F_N near the Si3N4/GaN polar-face interfaces, at a depth of 1.2 Å in GaN, measured from interface 1 between its Ga face (0001) and Si3N4 | HISS (remark: one site in one model; a metastable level in HSE06; the same calculation in HSE06 missed its lab check) | transition level above valence band of GaN (+2/+1): 3.42 eV | transition level above valence band of GaN (+1/0): 2.76 eV
V_O–2H complex near the SiO2/GaN(1-100) interface, 0.7 Å from interface 1 on the amorphous SiO2 side | TASK (remark: one site in one model; a metastable level in HSE06; the passivant doesn't stay bonded at the defect; the same calculation in HSE06 missed its lab check) | transition level above valence band of GaN (+4/+3): 0.97 eV